Crystal & Case & Functional & Remark & log10 of the forward rate constant in s⁻¹ at 200 °C & log10 of the forward rate constant in s⁻¹ at 300 °C & log10 of the forward rate constant in s⁻¹ at 400 °C & Base-10 logarithm of the per-site reverse rate constant in s⁻¹ at 300 °C and unit coverages \\
\hline
the reaction RuO(Cp)* → Ru(Cp)* + O* on Ru(10-11) & - & harmonic transition-state theory on optB88-vdW//rev-vdW-DF2 & the same calculation in rev-vdW-DF2 missed its lab check on barriers & 11.2 & 11.5 & 11.7 & 6.5 \\
MoI$_2$(a) → MoI(a) + I(a) on the Mo(110) surface with a preadsorbed oxygen density of 6.2 atoms/nm² & in-plane cell area 1.12 nm² & harmonic transition-state theory on r2SCAN+rVV10//rev-vdW-DF2 & the same calculation in rev-vdW-DF2 missed its lab check on clean surfaces' barriers; the layer rearranges into a higher form than its reference, and a lower one may exist & 7.3 & 8.2 & 8.9 & 11.5 \\